Formula; Symmetry; Case; Theory; Remark; Result
gas-phase formation of Ga(CH3)2(PH2) and CH4 from Ga(CH3)3 and PH3 by protonolysis; -; -; ωB97M-V//ωB97X-D3(BJ); -; "heat of reaction ΔH at 298 K -57.9 kJ/mol; Gibbs free energy of reaction at 100 °C and 1 bar -58.4 kJ/mol; Gibbs free energy of reaction at 200 °C and 1 bar -58.8 kJ/mol; Gibbs free energy of reaction at 300 °C and 1 bar -59.2 kJ/mol; Gibbs free energy of reaction at 400 °C and 1 bar -59.5 kJ/mol"
gaseous SiF2(OEt); -; name: ethoxodifluorosilicon; binary-encounter-Bethe (BEB) theory on G0W0 levels//ωB97X-D3(BJ); this method missed its lab check; maximum total electron ionization cross section σ_max 11.9 Å²
β-Si3N4(0001) functionalized with NH2 at 6.0/nm² and NH at 6.0/nm²; -; "band of the Si-N stretch of NH2 bonded to Si (mixed with the Si-N stretch of NH2 bonded to Hf and Si; 2 modes per cell) at the reacting site before the step N-HfCl2(NH2)* + NH3 → N-HfCl(NH2)2* + HCl (earlier: HfCl4 binds at N-H and loses Cl as HCl, then NH3 replaces the grafted group's Cl with NH2, releasing HCl), cell area 1.5 nm²"; r2SCAN+rVV10; "not checked against measurements; less sure, as it couples to atoms that were held"; infrared intensity per cell for polarization perpendicular to the surface 53 km/mol
alpha-cristobalite SiO2 (101) surface carrying 4.9 × 10¹⁴ single silanols/cm²; -; "band of the Si-O stretch of OH bonded to Si (mixed with the motion of the slab's own bonds; one mode per cell) at the reacting site after the step O-HfCl3* + H2 → O-HfHCl2* + HCl (earlier: HfCl4 binds at O-H and loses Cl as HCl), cell area 1.6 nm²"; r2SCAN+rVV10; the product may have lower forms; "average length of the bonds undergoing the stretching vibration 1.634 angstrom; longitudinal Cartesian force constant between the bonded atoms 25.3 eV/Å²; proportion of the band due to the named motion 72 %"
tungsten; Im-3m; ordered alloy with Ta substituting for 1 of 16 W atoms, neutral W15Ta supercell, space group Pm-3m, uniaxial tension along [100], transverse stresses relaxed; r2SCAN meta-GGA; -; "transverse strain along [010] at 15% tensile strain -4.3 %; transverse strain along [010] at 17.5% tensile strain -5.2 %; transverse strain along [010] at 18.8% tensile strain -5.6 %; transverse strain along [010] at 20% tensile strain -6.1 %"
gaseous Al(Me-amd); -; name: (N,N'-dimethylacetamidinato)aluminium; binary-encounter-Bethe (BEB) theory on G0W0 levels//ωB97X-D3(BJ); this method missed its lab check; maximum total electron ionization cross section σ_max 19.4 Å²
m-HfO2(-111) surface with mixed hydroxylation, 2.3 bridging and 2.3 terminal OH per nm²; -; "reaction O-Ta(NtBu)(NEt2)2* + H2O → O-Ta(NtBu)(NEt2)(OH)* + HNEt2 (co-reactant's ligand exchange; following O-H* + Ta(NtBu)(NEt2)3 → O-Ta(NtBu)(NEt2)2* + HNEt2; the grafted Ta is bonded to two O of the surface), 1.31 nm² surface cell"; transition-state theory on rev-vdW-DF2//r2SCAN+rVV10; "r2SCAN+rVV10 missed its lab check on barriers; a higher saddle may lie on the way; the barrier may be largely the molecule's release from another site"; log k (base 10, s⁻¹) referenced to the adsorbed state, T = 400 °C 6.3
a-GaZnO (Ga:Zn = 2:1); -; "O atom (neighbours Ga at 1.97 Å (which has 4 O), Zn at 1.97 Å (4 O), Zn at 2.10 Å (4 O), Zn at 2.11 Å (4 O); 3.89 Å from the defect) at an O vacancy (charge 0; the missing O was bonded to 3 Ga; nearest metals Ga at 1.6 Å, Ga at 1.7 Å, Zn at 3.4 Å, Zn at 3.4 Å and Ga at 3.5 Å)"; r2SCAN with a full core hole; "such values missed their lab check; a learned potential made the glass; includes a lasting rearrangement of the glass"; "E_onset(with defect) − E_onset(without defect) for the same atom's O K-edge absorption -0.08 eV; O K-edge XANES centroid shift (same atom, with defect minus without) -0.36 eV"